Computed values

We ran HSE on an oxygen–gallium defect pair (O_i–Ga_Ge) in Ge (remark: shallow levels aren't counted) and found that its only stable charge is -1 e. We ran HSE on a tin–sulfur defect pair (Sn_In–S_As) in CuAu-I ordered InGaAs2 in No. 115 (alloy in an ordered configuration) (remark: shallow levels aren't counted) and found that its only stable charge is 2 e. We ran HSE on a sulfur–carbon defect pair (S_As–C_As) in GaAs (remark: shallow levels aren't counted) and found that its only stable charge is 0 e. We ran HSE on a silicon–sodium defect pair (Si_Zn–Na_Zn) in ZnO (remark: shallow levels aren't counted) and found that its only stable charge is 1 e. We ran HSE on zirconium on the gallium site (Zr_Ga) in β-Ga2O3 (remark: shallow levels aren't counted) and found that its only stable charge is 1 e.